Simulation summary

gas-phase dissociative ionization e⁻ + GaMeCl → GaMe⁺ + Cl + 2 e⁻ by PBE0-D3(BJ)//ωB97X-D3(BJ) (remark: not checked against measurements) → thermochemical threshold energy at 0 K 10.74 eV
wurtzite AlN alloyed with Sc at 16.7% of the cation sites, (0001) thin film, in-plane biaxial strain 0%, one Al$_{40}$Sc$_8$N$_{48}$ quasirandom supercell, homogeneous ferroelectric switching along the path through the planar h-BN-like configuration by GGA-PBEsol (remark: the same calculation in r2SCAN+rVV10 missed its lab check; real films switch at far lower fields) → intrinsic coercive field from the path's steepest slope (forward) 27.2 MV/cm, intrinsic coercive field from the path's steepest slope (backward) 27.3 MV/cm
amorphous TiO2 with 4.1 OH per nm², HfCl4 adsorbed on a full inhibitor layer of trimethoxy(propyl)silane (bound by Si(nPr)(OMe)3 + H* → SiC5H13O2* + CH4O; 2.0 per nm²), less one molecule per cell,, 1.46 nm² cell by r2SCAN+rVV10 (remark: one patch of a glass that a learned potential made) → shortest distance from the molecule's Cl to the surface's Ti 2.58 Å, shortest distance from the molecule's Hf to the surface's O 2.15 Å, height of the precursor's Hf above the undisturbed layer's top heavy atom -1.5 Å, net Bader charge of the adsorbed molecule -0.06 e
vacant O site near the amorphous SiO$_2$/monolayer MoS$_2$ interface, at a depth of 2.7 Å in amorphous SiO$_2$ from interface 1, 2-fold coordinated by Si by r2SCAN+rVV10 (remark: one site in one model; shallow levels aren't counted) → stable charge across the gap of monolayer MoS2 0.00 e
Al(CH$_2$CHCH$_2$)I$_2$(a) → AlI$_2$(a) + CH$_2$CHCH$_2$(a), CoAl(110), Al/Co termination by harmonic transition-state theory on r2SCAN+rVV10//rev-vdW-DF2 (remark: the same calculation in rev-vdW-DF2 missed its lab check on barriers; an adsorbate has partly split; close to its periodic image, so may depend on the cell's size; only an estimate, as no saddle converged; the slab's lower magnetic state isn't used) → log10 of the forward rate constant in s⁻¹ (200 °C) 4.4, log10 of the forward rate constant in s⁻¹ (300 °C) 6.0, log10 of the forward rate constant in s⁻¹ (400 °C) 7.1
the reaction AlBr2* → AlBr* + Br* on Al-terminated Al3Ta(110) by r2SCAN+rVV10//rev-vdW-DF2 (remark: this method puts whole depositions too far uphill; the surface itself rearranges) → reaction energy (each species adsorbed separately) 0.61 eV
B segregated to the Σ11 (113)[1$\bar{1}$0] symmetric tilt GB in face-centred cubic Ir, interstitial solute, N/A = 1.17 nm⁻² by PBEsol with spin–orbit coupling + Landauer transport (remark: the same calculation in r2SCAN missed its lab check on pure metals' clean boundaries; may not be converged) → specific resistance added to the clean boundary's 0.002 fΩ m², specific resistance 0.331 fΩ m², mean electron reflection probability 39.1 %, Landauer conductance per area 1.182 ×10¹⁵ S/m²
baddeleyite (ZrO$_2$), Ba substituting for Zr, charge -2, atom: Zr with 7 O at 1.94 to 2.28 Å, 4.0 Å from the defect by PBEsol ΔSCF on r2SCAN geometries (remark: such values missed their lab check, which had only other elements; HSE06 may give another structure) → core-level Zr 3d binding-energy shift (relative to the perfect crystal) -0.53 eV
the Os-rich antiphase boundary on (1 0 0) with displacement vector 1/2[1 -1 1] in CsCl-type OsAl by PBEsol + Landauer transport (remark: the same calculation in r2SCAN missed its lab check on pure metals' clean boundaries) → specific resistance 4.05 fΩ m², mean electron reflection probability 83.6 %, Landauer conductance per area 0.2064 ×10¹⁵ S/m²
dissociation of adsorbed CH$_2$C into adsorbed CHC and H on the Hf/N-terminated HfN(100) surface by RPBE//rev-vdW-DF2 (remark: not checked against measurements; the program warned about an electronic state) → reaction energy (each species adsorbed separately) -0.42 eV
SiH$_3$OC(CH$_3$)(CHC(CH$_3$)(O)) on Cu(111) by optB88-vdW//rev-vdW-DF2 (remark: the same calculation in rev-vdW-DF2 missed its lab check on binding energies; a lower, chelated state may have been missed; some starts fell apart, so it may be short-lived) → harmonic free energy of adsorption at 10 Pa (200 °C) 0.55 eV, harmonic free energy of adsorption at 10 Pa (300 °C) 0.82 eV, harmonic free energy of adsorption at 10 Pa (400 °C) 1.09 eV
amorphous InGaZnO4 (cooled at 270 K/ps), Zn atom (bonded to 4 O; 3.38 Å from the defect) at an O vacancy holding one H (charge -1; as H on metal; the missing O was bonded to 2 In and 2 Ga; nearest metals Ga at 2.1 Å, In at 2.4 Å, Ga at 2.4 Å, In at 2.8 Å and In at 3.2 Å) by LAK on r2SCAN geometries (remark: such values missed their lab check; a learned potential made the glass; it may ionize in a larger cell; metals trap two of the electrons, and in HSE06 such forms are almost never as stable as charge +1; includes a lasting rearrangement of the glass) → quadrupole coupling C_Q of ⁶⁷Zn 16.5 MHz
two-atom system of uncharged B and Zr in free space, putative electronic ground state by scalar-relativistic r2SCAN → highest occupied orbital energy (0.9 Å apart) -2.32 eV, highest occupied orbital energy (1 Å apart) -2.50 eV, highest occupied orbital energy (1.1 Å apart) -3.13 eV, highest occupied orbital energy (1.2 Å apart) -3.67 eV, highest occupied orbital energy (1.3 Å apart) -4.03 eV, highest occupied orbital energy (1.4 Å apart) -3.99 eV
the aqueous oxidation of the Ge-Si bond of Ge(OH)2F-SiH3 (a cluster model of SiGe) by peracetic acid, 3 further explicit waters, etchant at 1 mol/L, multistep oxidation by r2SCAN-D4/SMD//B3LYP-D4 (remark: this method missed its lab check; in ωB97M-V/SMD it lies below a neighboring minimum, so is no barrier from that side) → Gibbs energy of the first transition state relative to the separated reactants (Ge-O forms and H transfer, 25 °C) 23.3 kJ/mol
amorphous HfO$_2$ with 6.7 OH/nm², reaction O-H* + HfCp(NMe2)3 → O-Hf(C5H5)(NMe2)2* + HNMe2 (HfCp(NMe2)3 = (cyclopentadienyl)tris(dimethylamido)hafnium) at a full inhibitor layer of butylamine (bound by BuNH2 + OH* → C4H10N* + H2O; 4.2 per nm²), less one molecule per cell,, 1.19 nm² supercell, gas pressure 10 Pa by transition-state theory on optB88-vdW//r2SCAN+rVV10 (remark: not checked against measurements; a surface atom is drawn up, over an unknown barrier; from a constrained structure, not a true saddle; one patch of a glass that a learned potential made; the separated products may be too high; the top may be a constrained point on the way into the layer; with estimated vibrations) → log10 of the net rate per site in s⁻¹, ignoring competing reactions (150 °C) -10.6, log10 of the net rate per site in s⁻¹, ignoring competing reactions (250 °C) -10.0, log10 of the net rate per site in s⁻¹, ignoring competing reactions (350 °C) -9.5
hexagonal Ru [P6$_3$/mmc, hexagonal], brittle cleavage along a (0001) sheet of Sc solutes occupying Ru lattice sites, Sc areal density 3.95 nm⁻², i.e. 1 per 4 in-plane primitive cells, uncharged cell, interlayer spacing 2.13 Å at the cut by PBEsol on rescaled r2SCAN geometries (remark: not checked against measurements) → relaxed work of separation (both faces together) 5.28 J/m²
(101) surface of α-cristobalite SiO$_2$ with a single-silanol density of 4.9 nm⁻², Al atom (in C4H10Al; bonded to 2 C, and to 2 O of the surface) of the adsorbed product of the step O-H* + AlEt3 → O-AlEt2* + C2H6, adsorbed at an areal density of 0.61/nm² by HSE06 ΔSCF on r2SCAN+rVV10 geometries (remark: its lab check passed, but had no case like this; its calibration, in a metal, may not carry over; the product may have lower forms) → core-level Al 2p3/2 binding energy (from the vacuum level of the adsorbate-free surface, calibrated to one measured line) 78.62 eV
bare CoSi2(111), ending in a Si-Co-Si trilayer, surface Co atom (bonded to 7 Si, and to Ta of the adsorbate; 0.3 Å below the adsorbate-free surface's top heavy atom) beside intact adsorbed TaCl5, coverage 0.91 per nm² by r2SCAN on r2SCAN+rVV10 geometries (remark: at best metastable, as a reacted form is lower) → Bader charge of Co (ground state) -1.17 e, Bader charge of Co (with the core hole, counting its charge) -0.89 e
(2×1)-reconstructed Si(100) surface with each dimer atom capped by a single H, etch step (*Si)SiBr3 → *SiBr + SiBr2(g) (SiBr2 leaving; once the site has reacted with 2 HBr), 1.18 nm² surface cell by r2SCAN+rVV10 (remark: this method missed its lab check on barriers; the saddle may be that of another motion) → activation barrier 1.48 eV, overall barrier (largest rise from any state to a later one, desorption included) 1.74 eV
NiAl [Pm-3m], Pd migration by the vacancy mechanism, on Al's site, paired with a vacancy of Al by r²SCAN (remark: this method missed its lab check; an upper bound) → activation energy of diffusion at a fixed vacancy concentration 2.09 eV
complex formation step NH$_3$ + [Ga(NH$_3$)$_4$(H$_2$O)$_2$]³⁺ ⇌ [Ga(NH$_3$)$_5$(H$_2$O)]³⁺ + H$_2$O in aqueous medium by r2SCAN-D4/SMD//B3LYP-D4 with 12 explicit outer waters (remark: the same calculation in ωB97M-V/SMD missed its lab check; the method's mean absolute error on like measurements is 1.9 log units) → log10 of the binding constant at 25 °C 3.0
gas-phase dissociation SiMe3(OEt) → SiMe3 + OEt by CCSD(T)//ωB97X-D3(BJ) (remark: not checked against measurements; a structure keeps a stray imaginary mode) → bond dissociation energy at 0 K 5.11 eV
SiH$_4$ on Si-terminated tetragonal MoSi$_2$(112) with 14.5 preadsorbed F atoms per nm², surface cell area 1.24 nm² by RPBE//rev-vdW-DF2 (remark: the same calculation in rev-vdW-DF2 missed its lab check on clean surfaces; the surface itself rearranges; the layer has a lower arrangement that the search missed; may include a further rebuilding of the surface) → adsorption energy (negative if bound) 0.29 eV, change in adsorption energy from the clean surface (positive if weaker) 0.19 eV
the second transition state in the aqueous cleavage of the Ge-H bond of GeF3-H by HF, 3 further explicit waters, etchant at 1 mol/L, associative path; at this point: Ge-F forms and H transfer by ωB97M-V/SMD//B3LYP-D4 → Ge-H Wiberg bond order (bond to the leaving group) 0.88, intrinsic atomic orbital charge on the central Ge 1.61 e, intrinsic atomic orbital charge on the leaving H -0.09 e, Ge-F Wiberg bond order (forming bond) 0.09